When a (100) slab of N2 Nb1 Ta1 (Amm2) (13.3 Å thick film) is calculated with HSE06 hybrid DFT, the E_vac − EF is 4.09 eV.
We ran optB88-vdW on a (001) film of Ag1 Mg2 (roughly 10 angstroms thick) and found that its E_vac − EF is 3.54 eV.
We ran DFT-LDA on a (001) slab of osbornite (titanium nitride) (10.5 Å thick film) and found that its E_vac − EF is 3.04 eV. Experimentally, TiN (Fm-3m) has a work function of 4.7 eV.
We ran r2SCAN meta-GGA on a (111) slab of chromium (Im-3m) (6.5 Å thick film) and found that its E_vac − EF is 4.27 eV. Experimentally, Cr (Im-3m) has a work function of 4.4 eV (Richardson-Dushman fit, thermionic emission).